Calculated properties

## Zr5Ge3 (Pnma, no. 62)
DFT (r2SCAN) results
average vacancy-set energy: 2.11 eV

## nickel monosilicide (Pmmn, no. 59)
DFT (r2SCAN) results
average vacancy-set energy: 0.88 eV

## TaIr2 (Cmmm)
DFT (r2SCAN) results
average vacancy-set energy: 2.05 eV

## WTa4Ge3 (I4/mcm, no. 140)
DFT (r2SCAN) results
average vacancy-set energy: 1.40 eV

## Ru3Y2Ge5 (P4/mnc, no. 128)
DFT (r2SCAN) results
average vacancy-set energy: 1.32 eV

## Ni25Si9 (P-3)
DFT (r2SCAN) results
average vacancy-set energy: 0.62 eV

## ThSmGe2 (I4_1/amd, no. 141)
DFT (r2SCAN) results
average vacancy-set energy: 2.34 eV

## Tc3NbTi2 (Cmmm, no. 65)
DFT (r2SCAN) results
average vacancy-set energy: 2.53 eV